crystal; symmetry; system; theory; result
tetragonal Al2GaP2As; I4mm; under biaxial strain of +1.5% in the (110) plane; PET-OMAD-S (machine-learned potential); "energy relative to the unstrained cell 4.803 meV/atom; mean in-plane stress, positive in tension 2.958 GPa"
orthorhombic YBiO2Se; Cmcm; under biaxial strain of +2.4% in the (100) plane; PET-OMAD-S (machine-learned potential); "energy relative to the unstrained cell 9.409 meV/atom; mean in-plane stress, positive in tension 3.494 GPa"
brookite (TiO2); -; under +3.38% shear between [001] and [010]; DFT-PBEsol; "energy relative to the unstrained cell 3.273 meV/atom; shear stress 2.904 GPa"
monoclinic Sr3Hg2P4; C2/m; +3% equibiaxial strain in (010), other strain components zero; DFT-r2SCAN; "energy relative to the unstrained cell 15.53 meV/atom; mean in-plane stress, positive in tension 3.200 GPa"
orthorhombic AgMnTiS4; Imma; under biaxial strain of +3% in the (001) plane; MACE-MPA-0 (machine-learned potential); "energy relative to the unstrained cell 6.324 meV/atom; mean in-plane stress, positive in tension 1.674 GPa"
monoclinic In5BAs6; Pm; under biaxial strain of -1% in the (001) plane; PET-OMAD-S (machine-learned potential); "energy relative to the unstrained cell 2.015 meV/atom; mean in-plane stress, positive in tension -1.248 GPa"
rhombohedral TiVN2; R-3m; -1.2% axial strain in the [11-20] direction; PET-OMAD-S (machine-learned potential); "energy relative to the unstrained cell 1.347 meV/atom; uniaxial stress, positive in tension -4.181 GPa"
orthorhombic Sn3Mg2Se2Te3; Immm; under biaxial strain of +0.75% in the (001) plane; DFT-PBEsol; "energy relative to the unstrained cell 0.931 meV/atom; mean in-plane stress, positive in tension 0.733 GPa"
tetragonal Co6LiZnGa4; I4/mmm; under biaxial strain of +0.5% in the (100) plane; SevenNet-l3i5 (machine-learned potential); "energy relative to the unstrained cell 0.489 meV/atom; mean in-plane stress, positive in tension 1.291 GPa"
monoclinic Sr3MoO6; P2_1/c; under biaxial strain of +2% in the (100) plane; CHGNet 0.3.0 (machine-learned potential); "energy relative to the unstrained cell 4.729 meV/atom; mean in-plane stress, positive in tension 2.641 GPa"
cubic V4RhPt; F-43m; under biaxial strain of +1.2% in the (001) plane; PET-OMAD-S (machine-learned potential); "energy relative to the unstrained cell 3.713 meV/atom; mean in-plane stress, positive in tension 3.721 GPa"
orthorhombic LiAgAl2Sn2Se8; Imm2; +1.5% strain along [001], no Poisson relaxation; r2SCAN+rVV10; "energy relative to the unstrained cell 1.235 meV/atom; uniaxial stress, positive in tension 1.149 GPa"